DFT results

[transition-state theory on optB88-vdW//r2SCAN+rVV10] clean tungsten (110) surface, reaction Hf(NMe2)4 → C8H23HfN4* + H* (by C-H scission; Hf(NMe2)4 = tetrakis(dimethylamido)hafnium) at a full inhibitor layer of tris(dimethylamino)(methyl)silane (bound by SiMe(NMe2)3 → SiC5H15N2* + C2H6N*; 1.3 per nm²), less one molecule per cell,, 1.48 nm² cell, gas at 10 Pa (remark: not checked against measurements; with estimated vibrations): log10 of net reaction events per site per second at 150 °C, disregarding competing reactions = 4.1, log10 of net reaction events per site per second at 250 °C, disregarding competing reactions = 4.1, log10 of net reaction events per site per second at 350 °C, disregarding competing reactions = 4.0
[HSE06-D3(BJ)//r2SCAN+rVV10] amorphous HfO₂ film surface with an areal OH density of 6.7/nm², (cyclopentadienyl)tris(dimethylamido)hafnium adsorbed on a full inhibitor layer of 1-hexyne (bound by BuCCH + OH* → C6H9* + H2O; 5.0 per nm²), 1.19 nm² cell (remark: not checked against measurements; one patch of a glass that a learned potential made): adsorption energy for molecular (undissociated) adsorption, negative if favorable = -0.82 eV